* Ni$_2$Cu$_3$ (001) in No. 71, d$_{slab}$ = 12.7 Å: DFT (PBEsol) (remark: doubtful) work function 4.1 eV
* NbRu2Ti in Fm-3m, (110) surface, 4.4 Å film: r2SCAN meta-GGA work function 4.3 eV
* NbNiAl2 in I-4m2, (100) surface, 3.8 Å film: DFT (PBE) work function 4.1 eV
* GeSiC (11$\bar{2}$0) in No. 156, d$_{slab}$ = 9.9 Å: DFT (PBEsol) work function 4.5 eV
* body-centered cubic gold (111), d$_{slab}$ = 4.8 Å: DFT (PBE) work function 5.6 eV [expt.: Au (fcc, Fm-3m): work function 5.31 eV ((111) face)]
* Nb2CS2 in R-3m, sheet, 3 layers: r2SCAN meta-GGA (remark: doubtful) work function 5.7 eV
* W$_2$MoGe$_2$Si$_4$ (010) in No. 44, d$_{slab}$ = 9.8 Å: r2SCAN meta-GGA work function 4.9 eV
* VWSi$_4$ (010) in No. 65, d$_{slab}$ = 11.7 Å: r2SCAN meta-GGA work function 4.4 eV